Calculated properties

Within PBEsol, YScInN3 (space group P3m1, No. 156) ((10-10) plane strained biaxially by -2.25%) is found to have a strain energy of 16.36 meV/atom and an average of the two in-plane principal stresses (tension taken as positive) of -9.370 GPa.
β-Sn (space group I41/amd) (-1% biaxial strain in the (110) plane) was studied in PET-OMAD-S (machine-learned potential), where its strain energy equals 1.429 meV/atom and its average of the two in-plane principal stresses (tension taken as positive) equals -0.875 GPa.
ordered In0.5Al0.5Sb (space group P-4m2, No. 115) ((001) plane strained biaxially by +1%) was studied in PBEsol+SOC, where its strain energy equals 1.323 meV/atom and its average of the two in-plane principal stresses (tension taken as positive) equals 0.662 GPa.
Cr2MoVN4 (space group P3m1, No. 156) ((0001)-plane biaxial strain: +2.4%, cell clamped out of plane) was studied in MACE-MPA-0 (machine-learned potential), where its strain energy equals 20.67 meV/atom and its average of the two in-plane principal stresses (tension taken as positive) equals 14.50 GPa.
ordered Sn0.5Ge0.5O2 (space group Cmmm, No. 65) ((001) plane strained biaxially by -1.5%) was studied in PET-OMat-S+D3(BJ) (machine-learned potential), where its strain energy equals 5.099 meV/atom and its average of the two in-plane principal stresses (tension taken as positive) equals -5.054 GPa.
Within r2SCAN, ordered Cd0.25Zn0.75Se0.75Te0.25 (space group Cm, No. 8) (+3% [001] uniaxial strain, lateral dimensions fixed) is found to have a strain energy of 5.772 meV/atom and a uniaxial tensile stress (negative in compression) of 2.354 GPa.
ordered Ga0.25Al0.75As0.5Sb0.5 (space group P3m1, No. 156) (applied [0001]–[11-20] shear of +1.12%) was studied in MS1, where its strain energy equals 1.110 meV/atom and its shear stress τ equals 0.420 GPa.
Within PBEsol+D3, Li2CdGeSe2Te2 (space group Fmm2, No. 42) ((010) plane strained biaxially by +2%) is found to have a strain energy of 3.537 meV/atom and an average of the two in-plane principal stresses (tension taken as positive) of 1.072 GPa.